Calculations on an O atom (bonded to 1 In, 1 Ga and 1 Zn; 3.42 Å from the defect) at interstitial H (charge -1; as a hydroxyl; nearest metals Zn at 2.4 Å, Ga at 2.5 Å, In at 2.5 Å, In at 2.8 Å and Ga at 3.2 Å) in InGaZnO4 (amorphous, low density, 5.53 g/cm³) with HSE06 on r²SCAN geometries (remark: such values missed their lab check; a learned potential made the glass; metals trap two of the electrons, and in HSE06 such forms are almost never as stable as charge +1; includes a lasting rearrangement of the glass) yield an oxygen-17 quadrupolar coupling C_Q of -5.08 MHz. Calculations on an O atom (bonded to 1 In, 1 Ga and 2 Zn; 2.62 Å from the defect) at an O vacancy (charge +2; the missing O was bonded to 2 In and 2 Ga; nearest metals In at 2.2 Å, In at 2.5 Å, Ga at 2.5 Å, Ga at 2.6 Å and In at 3.0 Å) in non-crystalline In–Ga–Zn oxide with [In]:[Ga]:[Zn] = 2:1:1 with LAK on r²SCAN geometries (remark: such values missed their lab check; a learned potential made the glass; includes a lasting rearrangement of the glass) yield an oxygen-17 quadrupolar coupling C_Q of -3.02 MHz. With HSE06 on r²SCAN geometries, we obtain for an O atom (bonded to 3 In and 1 Ga; 2.70 Å from the defect) at interstitial H (charge -1; as a hydroxyl; nearest metals In at 2.4 Å, In at 2.4 Å, In at 2.5 Å, In at 2.9 Å and Ga at 3.0 Å) in amorphous In-Ga-Zn oxide (In:Ga:Zn = 4:1:1) (remark: such values missed their lab check; a learned potential made the glass; metals trap two of the electrons, and in HSE06 such forms are almost never as stable as charge +1; includes a lasting rearrangement of the glass) an oxygen-17 quadrupolar coupling C_Q of 2.33 MHz.